* Eu2SiSe4 (P21/m): r²SCAN+rVV10 electron density of states mass 0.31 m_e, effective density of conduction states at 300 K 4.4e+18 per cm³, distance to the next conduction band of its spin 0.36 eV, distance to the conduction bottom of the other spin 0.46 eV, hole density of states mass 12 m_e, effective density of valence states at 300 K 1.1e+21 per cm³
* GdAg2FeO4 (P-3m1): r²SCAN+U energy above hull 146 meV/atom, density 6.86 g/cm³